Calculations on a 2D form of rhombohedral GaS (R-3m) (2 layers) with r2SCAN+D3(BJ) yield a cleaving energy of 0.27 J/m^2. With rev-vdW-DF2, we obtain for a neutral Cs vacancy in Cs2LiIrC6N6 (Fm-3m) (32-atom cell, from the pure elements) (remark: doubtful: it includes the strain energy of another functional's geometry) a formation energy of 5.58 eV. Calculations on the (100) surface of CaCo2P2 (I4/mmm) (7.6 Å film) with r2SCAN (remark: doubtful: it includes the strain energy of another functional's geometry) yield a surface formation energy of 1.49 J/m^2. Calculations on trigonal NbSSe (P3m1) with r2SCAN (remark: doubtful) yield an electronic density of states near the Fermi level (within about 0.4 eV) of 0.678 states/eV per atom. Calculations on a 2D form of trigonal GeSSe (P3m1) (3 layers) with r2SCAN (remark: doubtful) yield an ionization potential (IP) of 6.33 eV. With PBE+D3, we obtain for AgAlS2 (P3m1) (remark: doubtful: it includes the strain energy of another functional's geometry) a formation enthalpy of -0.81 eV per atom. Calculations on the tetragonal Fe3Co(110) surface (P4/mmm) (4.0 Å film) with PBEsol yield an average nearest-neighbor distance of 2.342 Å, a slab thickness between the outermost nuclei of 1.941 Å and a separation of the closest pair of atoms of 2.328 Å. Calculations on the defect stannite In2ZnSe4(101) surface (10.5 Å film) with PBE+D3(BJ) (remark: doubtful: it includes the strain energy of another functional's geometry) yield a surface formation energy of 0.60 J/m^2. With LDA, we obtain for the cubic Sr(110) surface (Im-3m) (6.6 Å film) (remark: doubtful: it includes the strain energy of another functional's geometry) a surface formation energy of 0.41 J/m^2. With PBEsol, we obtain for MnNi3Ti2O8 (R-3m) a net spin moment of 0.76 μB/atom. With PBE, we obtain for triclinic InSc3La4O12 (P-1) an effective mass of electrons of 1.97 m₀. With HSE06@PBE, we obtain for a 2D form of rhombohedral BiSbSTe2 (R3m) (2 layers) (remark: doubtful) an ionization potential (IP) of 4.97 eV. Calculations on a neutral vanadium antisite on the titanium site (site 1 of 2) in monoclinic VTi3O8 (C2/m) (36-atom cell) with PBE yield an electronic density of states near the Fermi level (within about 0.4 eV) of 0.315 states/eV per atom, a spin polarization near EF of 91.06 %, a M_tot per cell of 4 μ_B and a largest local spin magnetic moment μ_spin of 1.037 μ_B. With HSE06@PBE, we obtain for the orthorhombic ordered GaSe0.5S0.5(100) surface (Pmn2_1) (5.6 Å film) an electron affinity of 4.97 eV. With PBE, we obtain for CoCu (C2/m) a formation enthalpy of 0.15 eV per atom. With r2SCAN+D3(BJ)-ATM, we obtain for a sheet of NbSnS4 (P2/m) (2 layers) a work function of 5.80 eV. Calculations on L12 Sn3La with revPBE (remark: doubtful: it includes the strain energy of another functional's geometry) yield a formation enthalpy of -0.51 eV per atom. As measured, Sn3La (Pm-3m) has a formation enthalpy of -60.25 kcal/mol (AuCu3 type, 298 K, DTA). Calculations on trigonal Al2GaAs3 (P3m1) with PBEsol yield an average volume per atom of 22.8 Å3/atom. With PBE, we obtain for the rhombohedral Al5PAs3Sb(11-20) surface (R3m) (6.1 Å film) an ionization potential (IP) of 5.13 eV. Calculations on a neutral Si interstitial in ZrSiC2 (R3m) (64-atom cell) with r2SCAN+D3(BJ) yield a calculated largest gap near EF of 1.040 eV and a calculated energy gap between occupied and unoccupied states of 0.000 eV. With PBEsol, we obtain for the (001) surface of Fe3Ni2 (Immm) (19.7 Å film) a surface formation energy of 2.54 J/m^2. With revPBE, we obtain for the ZnSe(110) surface (11.8 Å film) a calculated minimum vertical band gap of 2.002 eV. When bulk ZnSe (sphalerite, F-43m) is measured, the band gap is 2.58 eV (at Γ). Calculations on a 2D form of orthorhombic MoWSSe3 (Pmn2_1) (2 layers) with LDA (remark: doubtful) yield an effective mass of electrons of 0.74 m₀. Calculations on a neutral lead antisite on the tellurium site (next to 6 Pb) in rhombohedral CdPb3Te4 (R-3m) (32-atom cell, from the pure elements) with LDA (remark: doubtful: it includes the strain energy of another functional's geometry) yield a formation energy of 1.89 eV. With LDA, we obtain for monoclinic TiSiC2 (Cm) (remark: doubtful: it includes the strain energy of another functional's geometry) a formation enthalpy of -0.08 eV per atom. Calculations on tetragonal CuAuTi2 (P4mm) with PET-OMAD-S (machine-learned potential) yield an average volume per atom of 15.1 Å3/atom. With PBE+D3(BJ), we obtain for a neutral titanium-site vacancy in trigonal Pt3Ti2Se10 (P-3m1) (45-atom cell, from the pure elements) a formation energy of 5.21 eV. With LDA, we obtain for a chlorine dopant on a sulfur site (site 2 of 4) in rhombohedral GeSb2S4 (R3m) (25% Cl) a calculated energy gap between occupied and unoccupied states of 0.000 eV. Calculations on the orthorhombic ordered W0.5Mo0.5(001) surface (Imma) (13.5 Å film) with PBEsol (remark: doubtful: it includes the strain energy of another functional's geometry) yield a surface formation energy of 3.38 J/m^2. With PET-OMat-S (machine-learned potential), we obtain for the L21 SnCo2Ti(110) surface (8.5 Å film) a surface formation energy of 1.54 J/m^2. With GFN1-xTB (tight binding), we obtain for cubic ordered Sn0.125Si0.375Ge0.5 (P-43m) a mixing energy relative to SiGe and SnGe in the F-43m structure of -25.58 meV atom⁻¹. With BLYP, we obtain for the monoclinic La5Ca(010) surface (C2/m) (7.5 Å film) (remark: doubtful: it includes the strain energy of another functional's geometry) a surface formation energy of 0.56 J/m^2.